Q: What does r²SCAN+rVV10 give for AsBi4La5 (No. 139)?
A: The mean Bader charge (La) is 1.58 e, the mean Bader charge (Bi) is -1.54 e and the mean Bader charge (As) is -1.73 e.

Task: estimate the r2SCAN result for Ag7Se3Te (No. 8).
Answer: mean Bader charge (Ag) 0.29 e, mean Bader charge (Te) -0.30 e and mean Bader charge (Se) -0.58 e

Q: What does r2SCAN give for CoCuGeRh (No. 216)?
A: The mean Bader charge (Co) is 0.19 e, the mean Bader charge (Rh) is -0.59 e, the mean Bader charge (Cu) is 0.16 e and the mean Bader charge (Ge) is 0.24 e.

Q: What does r2SCAN give for Ag4Al2Ga (No. 156)?
A: The mean Bader charge (Ag) is -0.42 e, the mean Bader charge (Ga) is 0.13 e and the mean Bader charge (Al) is 0.77 e.

Q: What does r²SCAN+rVV10 give for ordered W0.75Mo0.25Te0.5Se0.5S (No. 156)?
A: The mean Bader charge (W) is 1.10 e, the mean Bader charge (Mo) is 1.35 e, the mean Bader charge (Te) is -0.29 e, the mean Bader charge (Se) is -0.58 e and the mean Bader charge (S) is -0.73 e.

Q: What does r2SCAN give for CoCuPtS4 (No. 74)?
A: The mean Bader charge (Cu) is 0.58 e, the mean Bader charge (Co) is 0.83 e, the mean Bader charge (Pt) is 0.54 e and the mean Bader charge (S) is -0.49 e.

Q: What does r2SCAN give for parkerite-type Bi2Rh3S2?
A: The mean Bader charge (Rh) is -0.11 e, the mean Bader charge (Bi) is 0.71 e and the mean Bader charge (S) is -0.54 e.

Task: estimate the r2SCAN result for ScCuGa5 (P4/mmm).
Answer: mean Bader charge (Sc) 1.43 e, mean Bader charge (Cu) -0.37 e and mean Bader charge (Ga) -0.21 e

Task: estimate the r2SCAN result for CdFPSr (No. 129).
Answer: mean Bader charge (Sr) 1.63 e, mean Bader charge (Cd) 0.48 e, mean Bader charge (P) -1.24 e and mean Bader charge (F) -0.87 e

Task: estimate the r²SCAN+U result for BaCs4Np3O12 (No. 229).
Answer: mean Bader charge (Cs) 0.85 e, mean Bader charge (Ba) 1.64 e, mean Bader charge (Np) 2.82 e and mean Bader charge (O) -1.12 e

Q: What does r2SCAN give for Ge2Ni2Zn (No. 164)?
A: The mean Bader charge (Ni) is -0.27 e, the mean Bader charge (Zn) is 0.38 e and the mean Bader charge (Ge) is 0.08 e.

Task: estimate the r2SCAN result for Mn2Pt4Zn3 (No. 12).
Answer: mean Bader charge (Mn) 0.99 e, mean Bader charge (Pt) -0.86 e and mean Bader charge (Zn) 0.49 e

Task: estimate the r2SCAN result for AgO8S2Y (No. 11).
Answer: mean Bader charge (Ag) 0.79 e, mean Bader charge (Y) 2.37 e, mean Bader charge (S) 4.09 e and mean Bader charge (O) -1.42 e

Task: estimate the r2SCAN result for YRh4ZnGa2 (P4/mmm).
Answer: mean Bader charge (Y) 1.61 e, mean Bader charge (Rh) -0.72 e, mean Bader charge (Zn) 0.47 e and mean Bader charge (Ga) 0.40 e

Q: What does r²SCAN+rVV10 give for Cs5AsP4S12 (P42/m)?
A: The mean Bader charge (Cs) is 0.83 e, the mean Bader charge (As) is 0.93 e, the mean Bader charge (P) is 1.41 e and the mean Bader charge (S) is -0.90 e.

Q: What does r2SCAN give for Mg2Sc (No. 191)?
A: The mean Bader charge (Sc) is 0.25 e.

Task: estimate the r2SCAN result for AgAlPd2 (No. 123).
Answer: mean Bader charge (Pd) -1.03 e, mean Bader charge (Ag) 0.06 e and mean Bader charge (Al) 2.00 e

Task: estimate the r²SCAN+rVV10 result for Cl6Cs2PbSr (No. 225).
Answer: mean Bader charge (Cs) 0.90 e, mean Bader charge (Sr) 1.60 e, mean Bader charge (Pb) 1.34 e and mean Bader charge (Cl) -0.79 e

Task: estimate the r²SCAN+U result for AlBa2Cu2F11 (No. 145).
Answer: mean Bader charge (Ba) 1.77 e, mean Bader charge (Cu) 1.42 e, mean Bader charge (Al) 2.63 e and mean Bader charge (F) -0.82 e

Task: estimate the r²SCAN+U+rVV10 result for CrSiF6·4H2O (No. 14).
Answer: mean Bader charge (Cr) 1.58 e, mean Bader charge (H) 0.65 e, mean Bader charge (Si) 3.41 e, mean Bader charge (O) -1.25 e and mean Bader charge (F) -0.86 e

Task: estimate the r2SCAN result for Ag8Ca3Zn (No. 160).
Answer: mean Bader charge (Ca) 1.38 e, mean Bader charge (Ag) -0.50 e and mean Bader charge (Zn) -0.15 e

Task: estimate the r2SCAN result for AgIn2Rh (No. 123).
Answer: mean Bader charge (Rh) -0.72 e, mean Bader charge (Ag) -0.31 e and mean Bader charge (In) 0.51 e

Q: What does r2SCAN give for Sc5Sb3 (Pnma)?
A: The mean Bader charge (Sc) is 1.28 e and the mean Bader charge (Sb) is -2.05 e.

Q: What does r²SCAN+rVV10 give for C16H13Br2ClN2O3 (P21)?
A: The mean Bader charge (C) is 0.32 e, the mean Bader charge (H) is 0.11 e, the mean Bader charge (O) is -1.21 e, the mean Bader charge (N) is -1.30 e, the mean Bader charge (Br) is -0.04 e and the mean Bader charge (Cl) is -0.23 e.